| Compound | System | Functional | Remark | Result |
|---|---|---|---|---|
| unsupported (101) nanosheet comprising 4 cationic layers of orthorhombic Pca21-HfO2 | polar axis c, with 1 × (OH⁻ added on the positive face and H⁺ added on the negative face) per 36 Å² cell | one-shot HSE06 on r2SCAN+rVV10 orbitals and geometries | not checked against measurements | specific surface energy (mean of both faces, relative to the crystal and free H2O at 0 K) 1.22 J/m²; energy measured from the monoclinic (P21/c) bulk and a reservoir of free H2O at 0 K 764.9 meV per cation; polymorph energy of the bulk from which the slab was cut, measured from the monoclinic (P21/c) bulk 71.9 meV per cation; E(products) − E(reactants) per pair of charges put on the faces when the bare slab takes up H2O -2.599 eV |
| a free-standing (010) film of 4 cation layers cut from non-polar orthorhombic (Pbcn) ZrO2 | indexed on a 5.0 × 5.6 × 5.2 Å cell, bare | HSE06 on r2SCAN+rVV10 geometries | not checked against measurements; the Pbcn crystal isn't quite a minimum; it may have no barrier to the lower form; only metastable | specific surface energy (mean of both faces) 2.43 J/m²; total energy relative to the bulk m-phase (P21/c) 1099.0 meV per cation; vacuum-level difference ΔE_vac between the two sides (absolute value) 0.01 eV |
| freestanding Hf0.5Zr0.5O2 membrane with (100) faces and 6 cation layers, derived from the monoclinic P21/c polymorph | Hf and Zr in alternate planes, with 1 × (O added as a peroxide) on each face per 27 Å² cell | PBEsol on r2SCAN+rVV10 geometries | not checked against measurements | specific surface energy (mean of both faces, relative to the crystal and free O2 at 0 K) 1.87 J/m²; energy measured from the monoclinic (P21/c) bulk and a reservoir of free O2 at 0 K 534.9 meV per cation; adsorption energy per O atom as peroxide, relative to the bare film and O2 (negative if favorable) 0.303 eV; vacuum-level difference ΔE_vac between the two sides (absolute value) 0.87 eV |